We ran hybrid DFT (HSE06) on Sc4Hf2Si6O19N2 [C2/m] and found that its theoretical electronic band gap is 4.13 eV.
When Nd2Zn6Ge3 [P-62m] is calculated with DFT (r2SCAN), the K0 is 86 GPa.
We ran DFT (r2SCAN) on TbNiC2 [Amm2] and found that its average volume per atom is 12.2 Å^3/atom.
When ordered Mg0.5Cd0.5S [P3m1] (temperature: 300) is calculated with Boltzmann equation in r2SCAN+rVV10, the direction-averaged lattice contribution to the thermal conductivity at 300 K from Boltzmann transport theory at the r2SCAN level is 8.01 W/m·K, the minimum over directions of the lattice thermal conductivity (LTC) at 300 K using r²SCAN with a dispersion correction is 2.55 W/m·K, the r2SCAN+rVV10 anisotropy ratio (max/min) of the lattice thermal conductivity at 300 K is 4.2, the mean fractional phonon linewidth ⟨Γ/ω⟩ at T = 300 K from vdW-corrected r²SCAN is 1.0 % and the wave-like tunneling fraction of the lattice thermal conductivity at 300 K from the Boltzmann transport equation with r2SCAN is 2.01 %.
We ran r2SCAN+U on CrWO4 [Cmmm] (temperature: 300) (remark: without scattering by spins) and found that its largest principal value of the r2SCAN+U BTE lattice thermal conductivity tensor at 300 K is 63.35 W/m·K, its average lattice thermal conductivity of the isotopically pure crystal at 300 K (BTE, r2SCAN+U) is 41.09 W/m·K, its κL along a at 300 K (BTE, r2SCAN+U) is 30.01 W/m·K, its lattice thermal conductivity along the b axis at 300 K (BTE, r2SCAN+U) is 28.17 W/m·K and its κL along c at 300 K (r2SCAN+U, phonon BTE) is 63.35 W/m·K.
When rhombohedral germanium selenide is calculated with hybrid DFT (HSE06), the E_form is -0.18 eV atom⁻¹. Experiment gives GeSe (Pnma) a formation enthalpy of -50.3 kJ/mol (298.15 K).
We ran DFT (r2SCAN) on TiNb4O5 [P4/mmm] (spin-orbit: if heavy) and found that its logarithmic average phonon frequency ω_log is 25.9 meV, its London magnetic penetration depth of the defect-free crystal (r2SCAN plus any SOC correction) is 70 nm, its clean-limit coherence length (r2SCAN, with any SOC correction) is 163 nm, its relative width of the superconducting gap distribution on the Fermi surface in r2SCAN, with any spin-orbit coupling correction is 90 % and its λ⟨ω²⟩ (r2SCAN, with any SOC correction) is 492 meV².
We ran DFT (r2SCAN) on zirconium dodecaboride [Fm-3m] (spin-orbit: if heavy) and found that its logarithmic average phonon frequency ω_log is 20.3 meV, its London magnetic penetration depth of the defect-free crystal (r2SCAN plus any SOC correction) is 39 nm, its clean-limit coherence length (r2SCAN, with any SOC correction) is 179 nm, its relative width of the superconducting gap distribution on the Fermi surface in r2SCAN, with any spin-orbit coupling correction is 11 % and its λ⟨ω²⟩ (r2SCAN, with any SOC correction) is 1259 meV².